DFT (r2SCAN) gives the tungsten molybdenum boride WMoB₂ (Pmc2₁) a n(W 5d) per atom summed over filled states of 4.8, a centroid of the occupied W 5d PDOS (EF = 0) of -4.13 eV, a n(Mo 4d) per atom summed over filled states of 5.2, a centroid of the occupied Mo 4d PDOS (EF = 0) of -3.92 eV, a n(B 2p) per atom summed over filled states of 2.5 and a centroid of the occupied B 2p PDOS (EF = 0) of -5.77 eV.

DFT (r2SCAN) predicts that the lanthanum nickel platinum boride La₂NiPt₆B (R3̄m) has a volume per atom of 18.1 Å^3/atom.

DFT (r2SCAN) predicts that the Y-Fe-Ir-Al compound Y₂FeIrAl₄ (Amm2) has a mean Bader basin volume V_Bader of Y of 16.0 Å³, a mean Bader basin volume V_Bader of Fe of 26.5 Å³, a mean Bader basin volume V_Bader of Ir of 36.7 Å³ and a mean Bader basin volume V_Bader of Al of 13.7 Å³.

DFT (r2SCAN) predicts that the La-Mg-Cu compound LaMg₂Cu₉ (P6₃/mmc) has an unscreened Drude plasma energy of 3.81 eV, an unscreened plasma energy (minimum over polarisation directions) of 3.29 eV, a lowest bulk plasmon energy of 9.79 eV, a quasi-static Q_LSPR (−ε1/ε2) at 633 nm of 1.2, a solar absorptance αs (opaque) of 26 % and a luminous transmittance T_lum for a 10 nm thin film of 36 %.